crystal; symmetry; functional; result
U2O2Te; I4/mmm; r²SCAN; "volume magnetization μ0M 0.68 T; spin polarisation P(EF) 100 %"
RbK2SnSb3; Cm; r²SCAN+rVV10; "interband contribution to ε2 at 0.5 eV 1.3; interband contribution to ε2 at 0.75 eV 0.86; interband contribution to ε2 at 1 eV 0.72; interband contribution to ε2 at 1.25 eV 2.2; interband contribution to ε2 at 1.5 eV 3.1; interband contribution to ε2 at 2 eV 5.9"
C8H13F2N3O3S; P2_1; r²SCAN+rVV10 shifted to the HSE06 gap; "direct optical absorption onset E_onset at 1 μm⁻¹ 4.12 eV; calculated excess of the optical onset over the energy gap 0.00 eV; direct optical absorption onset E_onset at 10 μm⁻¹ 4.67 eV; direct absorption coefficient at 589 nm 0.00 per μm; ideal solar cell efficiency η (thickness L = 0.5 μm, direct absorption) 0.0 %"
U4Ni11Ga20; C2/m; r²SCAN; N(EF) with SOC 0.49 per eV per atom
Pd3Bi2Sb2; C2/m; r²SCAN; "free-carrier plasma energy without interband screening 5.01 eV; unscreened plasma energy (minimum over polarisation directions) 4.63 eV; ħω of the lowest plasmon 11.10 eV; plasmonic FOM (−Re ε/Im ε) at 633 nm 0.60; solar-weighted absorptance of an optically thick sample 31 %; T_lum (film thickness 10 nm) 24 %"
Mg14NiVO16; P4/mmm; r²SCAN+U shifted to the HSE06 gap; "direct optical absorption onset E_onset at 1 μm⁻¹ 2.90 eV; calculated excess of the optical onset over the energy gap 0.08 eV; direct optical absorption onset E_onset at 10 μm⁻¹ 5.59 eV; direct absorption coefficient at 589 nm 0.00 per μm; ideal solar cell efficiency η (thickness L = 0.5 μm, direct absorption) 0.8 %"
RaCoO2Cl; Cmcm; r²SCAN+U; "electron effective mass along [001] 0.81 m_0; electron effective mass along [100] 3.7 m_0"
CsGaH2; Pnma; r²SCAN; "stiffness matrix element C11 23.3 GPa; stiffness matrix element C12 7.9 GPa; stiffness matrix element C13 10.8 GPa; stiffness matrix element C22 55.3 GPa; stiffness matrix element C23 8.8 GPa; stiffness matrix element C33 19.0 GPa"